Calculated properties

ωB97M-V/SMD//B3LYP-D4 with no outer waters predicts that the aqueous conversion of [Mn(NH3)(OH)(H2O)4]⁺ (octahedral, sextet) to [Mn(NH3)(OH)(H2O)3]⁺ (trigonal bipyramidal, sextet) (balanced by liquid water) (remark: not checked against measurements) has a standard Gibbs free energy change at 25 °C of 2.5 kJ/mol. r2SCAN-D4/SMD//B3LYP-D4 with no outer waters gives the aqueous conversion of [Al(C6H4O2)2(H2O)2]⁻ (octahedral, singlet, ligand bound by 4 phenolic O) to [Al(C6H4O2)2(H2O)]⁻ (trigonal bipyramidal, singlet, ligand bound by 4 phenolic O) (balanced by liquid water; ligand, in any protonation state: catecholate) (remark: not checked against measurements) a standard Gibbs free energy change at 25 °C of 2.8 kJ/mol. PBE0-D3(BJ)/SMD//B3LYP-D4 with no outer waters predicts that the aqueous conversion of [Co(NH3)4(H2O)2]²⁺ (octahedral, quartet) to [Co(NH3)4]²⁺ (tetrahedral, quartet) (balanced by liquid water) (remark: not checked against measurements) has a standard Gibbs free energy change at 25 °C of -13.3 kJ/mol. r2SCAN-D4/SMD//B3LYP-D4 with no outer waters predicts that the aqueous conversion of [Hf(C2H5O2)(OH)3(H2O)] (distorted octahedral, singlet, ligand bound by 1 alcohol O and 1 alcohol OH, protonated at coordinated alcohol O) to [Hf(C2H6O2)(OH)4(H2O)] (octahedral, singlet, ligand bound by 1 alcohol OH, protonated at alcohol O and coordinated alcohol O) (balanced by liquid water; ligand, in any protonation state: ethylene glycol) (remark: not checked against measurements) has a standard Gibbs free energy change at 25 °C of 10.6 kJ/mol. LC-ωPBE-D3(BJ)/SMD//B3LYP-D4 with no outer waters predicts that the aqueous conversion of [HfF(OH)(H2O)5]²⁺ (distorted pentagonal bipyramidal, singlet) to [HfF(OH)(H2O)6]²⁺ (dodecahedral, singlet) (balanced by liquid water) (remark: not checked against measurements) has a standard Gibbs free energy change at 25 °C of 11.3 kJ/mol. ωB97M-V/SMD//B3LYP-D4 with no outer waters gives the aqueous conversion of [Ga(C3H5NO2S)(H2O)3]⁺ (octahedral, singlet, ligand bound by 1 amine N, 1 carboxyl O and 1 thiol S) to [Ga(C3H6NO2S)(OH)(H2O)2]⁺ (trigonal bipyramidal, singlet, ligand bound by 1 carboxyl O and 1 thiol S, protonated at amine N) (balanced by liquid water; ligand, in any protonation state: L-cysteinate) (remark: not checked against measurements) a standard Gibbs free energy change at 25 °C of 9.1 kJ/mol. PBE0-D3(BJ)/SMD//B3LYP-D4 with no outer waters gives the aqueous conversion of [VF3(H2O)3]⁻ (octahedral, quartet) to [VF3(H2O)2]⁻ (square pyramidal, quartet) (balanced by liquid water) (remark: not checked against measurements) a standard Gibbs free energy change at 25 °C of 9.8 kJ/mol. ωB97M-V/SMD//B3LYP-D4 with 12 explicit outer waters and a learned potential's vibrations predicts that the aqueous conversion of [NbO(C6H5O2)(OH)2(H2O)] (octahedral, singlet, ligand bound by 1 phenolic O and 1 phenolic OH, protonated at coordinated phenolic O) to [Nb(C6H4O2)(OH)3(H2O)] (octahedral, singlet, ligand bound by 2 phenolic O) (balanced by liquid water; ligand, in any protonation state: catecholate) (remark: not checked against measurements; unsure by about 10 kJ/mol) has a standard Gibbs free energy change at 25 °C of 6.0 kJ/mol. PBE0-D3(BJ)/SMD//B3LYP-D4 with no outer waters predicts that the aqueous conversion of [SnF3(H2O)3]⁺ (octahedral, singlet) to [SnF3(H2O)4]⁺ (pentagonal bipyramidal, singlet) (balanced by liquid water) (remark: not checked against measurements) has a standard Gibbs free energy change at 25 °C of 28.4 kJ/mol. LC-ωPBE-D3(BJ)/SMD//B3LYP-D4 with no outer waters gives the aqueous conversion of [SiF4(OH)]⁻ (trigonal bipyramidal, singlet) to [SiF4(OH)(H2O)]⁻ (octahedral, singlet) (balanced by liquid water) (remark: not checked against measurements) a standard Gibbs free energy change at 25 °C of 32.6 kJ/mol. PBE0-D3(BJ)/SMD//B3LYP-D4 with no outer waters gives the aqueous conversion of [Hg(C3H3O4)(OH)(H2O)2] (distorted seesaw, singlet, ligand bound by 1 carboxyl O, protonated at carboxyl O) to [Hg(C3H3O4)(OH)] (linear, singlet, ligand bound by 1 carboxyl O, protonated at carboxyl O) (balanced by liquid water; ligand, in any protonation state: malonate) (remark: not checked against measurements) a standard Gibbs free energy change at 25 °C of -18.5 kJ/mol. ωB97M-V/SMD//B3LYP-D4 with no outer waters predicts that the aqueous conversion of [Se(OH)3]⁺ (trigonal pyramidal, singlet) to [Se(OH)3(H2O)]⁺ (seesaw, singlet) (balanced by liquid water) (remark: not checked against measurements) has a standard Gibbs free energy change at 25 °C of 6.2 kJ/mol.